an O vacancy near the interface of amorphous HfO2 on amorphous Al2O3 (4.1 Å into the amorphous Al2O3 from interface 1, at a site bonded to 3 Al) was studied in HISS (remark: one site in one model; a metastable level in HSE06; not converged with the cell's size; the same calculation in HSE06 missed its lab check), where its transition level above valence band of amorphous HfO2 (+1/0) equals 4.34 eV.

Within r2SCAN, an O vacancy with 2 N in place of 2 O beside it near the interface of amorphous HfO2 on amorphous SiO2 (0.3 Å into the amorphous HfO2 from interface 1) (remark: one site in one model; a metastable level in HSE06; involves a charge at which two N have bonded as N2 or its anion; includes a wider rearrangement of the stack; its depth differs with its charge; the same calculation in HSE06 missed its lab check) is found to have a transition level above valence band of amorphous HfO2 (+2/+1) of 0.47 eV.